Calculated properties

orthorhombic HfRu4Ga3 (space group Pmmm, #47) was studied in r2SCAN, where its ε1 at 633 nm equals 7.3 and its imaginary relative permittivity (2nk) at 633 nm equals 10.
orthorhombic ScPd2Au (space group Pmmn, #59) was studied in r2SCAN, where its interband ε2 at 3 eV equals 16 and its interband ε2 at 5 eV equals 8.3.